With DFT (PBEsol), we obtain for Zr2NiSi3 [#194] a DOS near E_F (about ±0.4 eV) of 0.412 states/eV per atom. With PBEsol+DMFT, we obtain for TiSiP [#129] (+0.5% uniaxial strain along [110]) a largest local d moment surviving at long times in the paramagnet of 0.046 Bohr magnetons, a maximum equal-time d-shell moment of 1.602 Bohr magnetons and a QP mass enhancement of 1.073. Calculations on BaTiO3 [Pm-3m] (at 12 GPa) with r2SCAN meta-GGA yield a ν (Hill average) of 0.248, a longitudinal wave speed c_L in a polycrystal of 8.077 km/s, a transverse elastic wave velocity in the polycrystal of 4.677 km/s and a Debye temperature from elastic constants of 674.0 K. In experiments on BaTiO3 (P4mm) at ambient pressure, the longitudinal speed of sound is 5.3 km/s (piezoelectric transducer material) and the transverse speed of sound is 2.9 km/s. In experiments on BaTiO3 (tetragonal, P4mm) at ambient pressure, the Poisson's ratio is 0.332 (293 K, polycrystal average from single-crystal data). Calculations on Zr5WZn2 [#139] with HSE06 hybrid DFT yield a heat of formation of -0.02 eV/atom. Calculations on TaMo6 [#166] with HISS yield a V/N of 15.7 Å^3/atom. Calculations on cubic TiAl3 with PBEsol+DMFT yield a largest local d moment surviving at long times in the paramagnet of 0.165 Bohr magnetons, a maximum equal-time d-shell moment of 1.656 Bohr magnetons and a QP mass enhancement of 1.128. With r2SCAN+D3(BJ), we obtain for Zr2TaTe6 [#12] a DOS near E_F (about ±0.2 eV) of 0.432 states/eV per atom. Calculations on C4H16Cl6N2Pt [#71] (-2.4% uniaxial strain along [100]) with rVV10 (remark: doubtful) yield an electron effective mass m* of 1.41 m0. Calculations on LaYSn2Sb2O12 [#157] (+2.25% biaxial strain in the (0001) plane, other dimensions held) with TM (remark: doubtful) yield a hole eff. mass (directional harmonic avg.) of 3.573 m0. Calculations on In5N2As3 [Imm2] with PET-OMat-S (machine-learned potential) yield a heat of formation of 0.01 eV/atom. Calculations on RuCoPtPd [#47] with r2SCAN-L yield a magnetic moment per atom of 0.94 μ_B/atom. With r2SCAN+D3(BJ), we obtain for InSiTe3 [#162] a V/N of 31.3 Å^3/atom.